First-principles data

compound & symmetry & theory & result \\
\hline
hexagonal BaMg$_5$ & P6/mmm, no. 191 & r²SCAN & Ba 5p electron count per atom (filled states) 6.0; barycentre of the filled part of the Ba 5p band referenced to the Fermi energy -13.95 eV \\
cubic ScNiPdSn & F$\bar{4}$3m, no. 216 & r²SCAN & Sc 3d electron count per atom (filled states) 1.9; barycentre of the filled part of the Sc 3d band referenced to the Fermi energy -2.57 eV; Ni 3d electron count per atom (filled states) 9.0; barycentre of the filled part of the Ni 3d band referenced to the Fermi energy -1.71 eV; Pd 4d electron count per atom (filled states) 9.3; barycentre of the filled part of the Pd 4d band referenced to the Fermi energy -3.78 eV \\
tetragonal Sr$_2$CoO$_2$Cl$_2$ & I4/mmm, no. 139 & r²SCAN+U & Co 3d electron count per atom (filled states) 7.2; VBM-referenced center of mass of the occupied Co 3d partial DOS -2.92 eV; O 2p electron count per atom (filled states) 5.3; VBM-referenced center of mass of the occupied O 2p partial DOS -2.57 eV; Cl 3p electron count per atom (filled states) 5.7; VBM-referenced center of mass of the occupied Cl 3p partial DOS -4.01 eV \\
hexagonal Ti$_6$GaP$_2$ & P$\bar{6}$2m, no. 189 & r²SCAN & Ti 3d electron count per atom (filled states) 3.0; barycentre of the filled part of the Ti 3d band referenced to the Fermi energy -1.52 eV; Ga 4s electron count per atom (filled states) 1.2; barycentre of the filled part of the Ga 4s band referenced to the Fermi energy -7.01 eV; Ga 4p electron count per atom (filled states) 2.7; barycentre of the filled part of the Ga 4p band referenced to the Fermi energy -2.31 eV \\
tetragonal BaMgP & P4/nmm, no. 129 & r²SCAN+rVV10 & Ba 5p electron count per atom (filled states) 6.0; barycentre of the filled part of the Ba 5p band referenced to the Fermi energy -14.86 eV; P 3p electron count per atom (filled states) 5.0; barycentre of the filled part of the P 3p band referenced to the Fermi energy -3.65 eV \\
tetragonal Ca$_2$ScIr$_4$Ge$_3$ & P$\bar{4}$m2, no. 115 & r²SCAN & Sc 3d electron count per atom (filled states) 1.9; barycentre of the filled part of the Sc 3d band referenced to the Fermi energy -2.70 eV; Ir 5d electron count per atom (filled states) 8.2; barycentre of the filled part of the Ir 5d band referenced to the Fermi energy -2.87 eV; Ge 4s electron count per atom (filled states) 1.5; barycentre of the filled part of the Ge 4s band referenced to the Fermi energy -9.58 eV \\
Al(NO3)3·6H2O & C2/c & r²SCAN+rVV10 & N 2p electron count per atom (filled states) 1.8; VBM-referenced center of mass of the occupied N 2p partial DOS -7.47 eV; H 1s electron count per atom (filled states) 0.4; VBM-referenced center of mass of the occupied H 1s partial DOS -7.48 eV; Al 3p electron count per atom (filled states) 0.7; VBM-referenced center of mass of the occupied Al 3p partial DOS -5.47 eV \\
SrPtZnGa & R3m & r²SCAN & Ga 4p electron count per atom (filled states) 2.9; barycentre of the filled part of the Ga 4p band referenced to the Fermi energy -3.00 eV \\
C4H14Cl4HgN2 & P21/c & r²SCAN+rVV10 & C 2p electron count per atom (filled states) 3.0; VBM-referenced center of mass of the occupied C 2p partial DOS -4.89 eV; Cl 3p electron count per atom (filled states) 5.6; VBM-referenced center of mass of the occupied Cl 3p partial DOS -1.64 eV \\
monoclinic Ba$_3$PtAl$_{10}$O$_{20}$ & C2/m, no. 12 & r²SCAN & Ba 5p electron count per atom (filled states) 5.9; VBM-referenced center of mass of the occupied Ba 5p partial DOS -11.14 eV; Pt 5d electron count per atom (filled states) 7.7; VBM-referenced center of mass of the occupied Pt 5d partial DOS -3.58 eV; Al 3p electron count per atom (filled states) 0.7; VBM-referenced center of mass of the occupied Al 3p partial DOS -4.37 eV \\
tetragonal Ca$_2$Pt$_3$CuAs$_4$ & P$\bar{4}$m2, no. 115 & r²SCAN & As 4p electron count per atom (filled states) 3.8; barycentre of the filled part of the As 4p band referenced to the Fermi energy -4.21 eV \\
rhombohedral BaAg$_2$Zn & R$\bar{3}$m, no. 166 & r²SCAN & Ba 5p electron count per atom (filled states) 6.0; barycentre of the filled part of the Ba 5p band referenced to the Fermi energy -14.34 eV; Ag 4d electron count per atom (filled states) 9.9; barycentre of the filled part of the Ag 4d band referenced to the Fermi energy -5.15 eV; Zn 3d electron count per atom (filled states) 10; barycentre of the filled part of the Zn 3d band referenced to the Fermi energy -7.58 eV \\
LaZnIn5 & P4/mmm & r²SCAN & In 5s electron count per atom (filled states) 1.2; barycentre of the filled part of the In 5s band referenced to the Fermi energy -5.31 eV; In 5p electron count per atom (filled states) 1.9; barycentre of the filled part of the In 5p band referenced to the Fermi energy -3.04 eV \\
I6 Pd1 Rb2 & Fm$\bar{3}$m & r²SCAN+rVV10 & Rb 4p electron count per atom (filled states) 6.0; barycentre of the filled part of the Rb 4p band referenced to the Fermi energy -10.31 eV; Pd 4d electron count per atom (filled states) 8.9; barycentre of the filled part of the Pd 4d band referenced to the Fermi energy -3.69 eV; I 5p electron count per atom (filled states) 5.3; barycentre of the filled part of the I 5p band referenced to the Fermi energy -1.75 eV \\
C18H17N3O2 & P-1 & r²SCAN+rVV10 & N 2p electron count per atom (filled states) 3.0; VBM-referenced center of mass of the occupied N 2p partial DOS -4.26 eV \\
monoclinic Y$_2$V$_3$Ge$_4$ & P2$_1$/c, no. 14 & r²SCAN & Y 4d electron count per atom (filled states) 2.3; barycentre of the filled part of the Y 4d band referenced to the Fermi energy -2.70 eV; V 3d electron count per atom (filled states) 3.9; barycentre of the filled part of the V 3d band referenced to the Fermi energy -1.59 eV; Ge 4s electron count per atom (filled states) 1.3; barycentre of the filled part of the Ge 4s band referenced to the Fermi energy -9.02 eV \\
monoclinic BaBiO3 & C2/m & r²SCAN & Ba 5p electron count per atom (filled states) 5.9; VBM-referenced center of mass of the occupied Ba 5p partial DOS -11.96 eV; Bi 6s electron count per atom (filled states) 1.4; VBM-referenced center of mass of the occupied Bi 6s partial DOS -8.97 eV; Bi 6p electron count per atom (filled states) 1.2; VBM-referenced center of mass of the occupied Bi 6p partial DOS -4.74 eV \\
monoclinic La$_2$Cu$_2$P$_3$ & C2/m, no. 12 & r²SCAN & La 5d electron count per atom (filled states) 2.1; La 4f electron count per atom (filled states) 0.2; barycentre of the filled part of the La 4f band referenced to the Fermi energy -2.00 eV; Cu 3d electron count per atom (filled states) 9.7; barycentre of the filled part of the Cu 3d band referenced to the Fermi energy -3.08 eV; P 3p electron count per atom (filled states) 3.9 \\
Ti3NiPt2 & Cmmm & r²SCAN & Ti 3d electron count per atom (filled states) 2.9; barycentre of the filled part of the Ti 3d band referenced to the Fermi energy -2.08 eV; Ni 3d electron count per atom (filled states) 8.8; barycentre of the filled part of the Ni 3d band referenced to the Fermi energy -2.13 eV; Pt 5d electron count per atom (filled states) 8.9; barycentre of the filled part of the Pt 5d band referenced to the Fermi energy -4.29 eV \\
tetragonal Ac$_2$FeCrO$_6$ & P4/mmm, no. 123 & r²SCAN+U & Ac 5f electron count per atom (filled states) 0.4; VBM-referenced center of mass of the occupied Ac 5f partial DOS -3.17 eV; O 2p electron count per atom (filled states) 4.9; VBM-referenced center of mass of the occupied O 2p partial DOS -3.11 eV \\
monoclinic C$_8$H$_8$CdN$_4$S$_2$ & C2/c, no. 15 & r²SCAN+rVV10 & H 1s electron count per atom (filled states) 0.6; VBM-referenced center of mass of the occupied H 1s partial DOS -6.62 eV; S 3p electron count per atom (filled states) 4.4; VBM-referenced center of mass of the occupied S 3p partial DOS -2.47 eV \\
tetragonal CaCu$_9$Sn$_2$ & P4/mbm, no. 127 & r²SCAN & Cu 3d electron count per atom (filled states) 9.8; barycentre of the filled part of the Cu 3d band referenced to the Fermi energy -3.01 eV; Sn 5s electron count per atom (filled states) 1.5; barycentre of the filled part of the Sn 5s band referenced to the Fermi energy -7.73 eV; Sn 5p electron count per atom (filled states) 3.4; barycentre of the filled part of the Sn 5p band referenced to the Fermi energy -3.51 eV \\
monoclinic Rb$_2$Ga$_2$Si$_3$O$_{10}$ & C2, no. 5 & r²SCAN & Rb 4p electron count per atom (filled states) 6.0; VBM-referenced center of mass of the occupied Rb 4p partial DOS -8.27 eV; Ga 4s electron count per atom (filled states) 0.5; VBM-referenced center of mass of the occupied Ga 4s partial DOS -5.72 eV; Ga 4p electron count per atom (filled states) 0.8; VBM-referenced center of mass of the occupied Ga 4p partial DOS -3.34 eV \\
orthorhombic YPd$_2$Bi & Pmmn, no. 59 & r²SCAN & Y 4d electron count per atom (filled states) 2.0; barycentre of the filled part of the Y 4d band referenced to the Fermi energy -3.02 eV; Pd 4d electron count per atom (filled states) 9.4; barycentre of the filled part of the Pd 4d band referenced to the Fermi energy -3.15 eV; Bi 6s electron count per atom (filled states) 1.7; barycentre of the filled part of the Bi 6s band referenced to the Fermi energy -11.65 eV \\